crystal	symmetry	system	method	remark	result
dhcp Mg	P63/mmc	started as P63/mmc	TPSS	doubtful	mean density of states in a window of roughly ±0.2 eV centred on E$_{F}$ 0.452 states/eV per atom; average band velocity magnitude at E$_{F}$ 8.551 10⁵ m/s
Fe$_{2}$Co$_{3}$Pt$_{3}$	P4mm	+0.5% uniaxial strain along [100]	DFT (PBEsol)	-	mean density of states in a window of roughly ±0.2 eV centred on E$_{F}$ 0.835 states/eV per atom; degree of spin polarisation around E$_{F}$ -36.26 %; highest spin magnetic moment among all atomic sites 2.902 μ_B; elastic strain energy 0.192 meV/atom; uniaxial stress (tension positive) 0.943 GPa
LuTe$_{2}$	P4/nmm	-	r2SCAN meta-GGA	-	mean density of states in a window of roughly ±0.2 eV centred on E$_{F}$ 0.149 states/eV per atom
MoNi$_{3}$	Pmmn	on the lattice of TaNi3	DFT (PBE)	-	mean density of states in a window of roughly ±0.2 eV centred on E$_{F}$ 0.855 states/eV per atom